substitutional Al on the Si site near the interface of Si3N4 on the polar faces of Al0.25Ga0.75N (2.6 Å into amorphous Si3N4 from interface 1 (metal-polar Al0.25Ga0.75N(0001)/Si3N4), site bonded to 4 N) was studied in HSE06 (remark: one site in one model; shallow levels aren't counted; the defect moves or rebonds away from this site; a charge that is stable in HSE06 wasn't tried in r2SCAN), where its lowest-energy charge state with the Fermi level at the Al0.25Ga0.75N valence band edge equals 2 e and its most stable defect charge when the Fermi energy is at the bottom of the Al0.25Ga0.75N conduction band equals -1 e.

Within HISS, H_i near the SiO2/Al0.25Ga0.75N interface, both polar faces of Al0.25Ga0.75N (a-SiO2/Al0.25Ga0.75N(000-1) (N face) interface 2, 3.6 Å into the a-SiO2, 1 O bonded at q = +1, 1 Ga bonded at q = -1) (remark: one site in one model; shallow levels aren't counted; includes a wider rearrangement of the stack) is found to have a lowest-energy charge state with the Fermi level at the Al0.25Ga0.75N valence band edge of 1 e and a most stable defect charge when the Fermi energy is at the bottom of the Al0.25Ga0.75N conduction band of -1 e.

Within HSE06, an N vacancy near the interface of Al2O3 on Al0.25Ga0.75N(0001) (0.9 Å into the Al0.25Ga0.75N from interface 2, the N face, (000-1), of Al0.25Ga0.75N against Al2O3, at a site bonded to 1 Al + 3 Ga) (remark: one site in one model; shallow levels aren't counted; the defect moves or rebonds away from this site; includes a wider rearrangement of the stack) is found to have a lowest-energy charge state with the Fermi level at the Al0.25Ga0.75N valence band edge of 3 e and a most stable defect charge when the Fermi energy is at the bottom of the Al0.25Ga0.75N conduction band of 0.00 e.